Q: What does r2SCAN on HSE06 geometries give for the Y_{Hf}–Zr_{Hf} complex in baddeleyite-type hafnium(IV) oxide (charge +1, spin 1, about C1 symmetry, nucleus: O with 3 Hf at 2.06 to 2.16 Å, 2.6 Å from the atom with the most spin)?
A: The quadrupolar coupling constant χ of oxygen-17 is -1.74 MHz and the Voronoi atomic spin population ρ is 0.116 electrons.